[B3LYP-D4/C-PCM] the first transition state in the aqueous cleavage of the Si-Si bond of Si(OH)3-Si(SiH3)2GeH3 (a cluster model of SiGe) by HF, 3 further explicit waters, etchant at 1 mol/L, associative path; at this point: Si-F forms: d(Si–Si) for the bond to the leaving group = 2.336 Å, magnitude of the imaginary wavenumber = 154 cm⁻¹, d(Si–F) of the forming bond = 2.193 Å, attack angle relative to the bond to the leaving group = 80 degrees
[B3LYP-D4/C-PCM] second intermediate in the aqueous cleavage of the Si-Si bond of SiH2F-SiH3 (a cluster model of silicon) by F⁻ with NH4⁺, 3 further explicit waters, etchant at 1 mol/L, its parts already together, associative path; at this point: with the bond broken and a new group on the center: d(Si–Si) for the bond to the leaving group = 4.454 Å, new Si–O bond length = 1.918 Å, entering group–reaction centre–leaving group bond angle = 39 degrees
[B3LYP-D4/C-PCM] third transition state in the aqueous cleavage of the Si-Si bond of SiH-Si at a corner of a ten-atom cage cut from silicon and capped with H, as on a (111) face (a cluster model of silicon) by OH⁻ with N(CH3)4⁺, 3 further explicit waters, etchant at 1 mol/L, its parts already together, associative path; at this point: H transfer: d(Si–Si) for the bond to the leaving group = 4.078 Å, magnitude of the imaginary wavenumber = 1022 cm⁻¹
[B3LYP-D4/C-PCM] fifth transition state in the aqueous cleavage of the Si-Si bond of SiH(NH2)2-SiH3 (a cluster model of silicon-rich nitride) by HF, 3 further explicit waters, etchant at 1 mol/L, associative path; at this point: H transfer: d(Si–Si) for the bond to the leaving group = 4.286 Å, magnitude of the imaginary wavenumber = 1022 cm⁻¹
[ωB97X-D3(BJ)] gas-phase reaction CoCp(CO) + Si(OH)3(Si(OH)3) → Co(Si(OH)3)2Cp(CO), second reactant: a molecular model of an oxygen vacancy, which is an Si-Si bond; surface modeled: silica: cleaved Si-Si bond distance in the product = 2.98 Å, Si–Si Mayer bond order in the product (cleaved bond) = 0.13, length of the newly formed Co–Si bond in the product = 2.21 Å, Hirshfeld charge on Co in the product = -0.06 e
[B3LYP-D4/C-PCM] the third transition state in the aqueous cleavage of the Si-Si bond of Si(SiH3)F2-SiH3 (a cluster model of silicon) by HF2⁻, 1 further explicit water, etchant at 1 mol/L, associative path; at this point: Si-F forms and 2 H transfers: d(Si–Si) for the bond to the leaving group = 4.008 Å, magnitude of the imaginary wavenumber = 314 cm⁻¹, d(Si–F) of the forming bond = 2.479 Å, attack angle relative to the bond to the leaving group = 80 degrees
[B3LYP-D4/C-PCM] transition state 2 in the aqueous-phase scission of the Si-Si bond of Si(SiH3)2(OH)-SiH3, a cluster model of Si, by the OH⁻ anion, 4 further explicit waters, etchant at 1 mol/L, associative path; at this point: Si-Si breaks: d(Si–Si) for the bond to the leaving group = 3.650 Å, magnitude of the imaginary wavenumber = 34 cm⁻¹
[B3LYP-D4/C-PCM] third transition state in the aqueous oxidation of the Si-Si bond of Si(SiH3)3-SiH3 (a cluster model of silicon) by H2O2 with HF, 3 further explicit waters, etchant at 1 mol/L, its parts already together, multistep oxidation; at this point: Si-O forms, O-O breaks and H transfer: d(Si–Si) for the bond to the leaving group = 3.412 Å, magnitude of the imaginary wavenumber = 507 cm⁻¹, d(Si–O) of the forming bond = 2.692 Å, attack angle relative to the bond to the leaving group = 76 degrees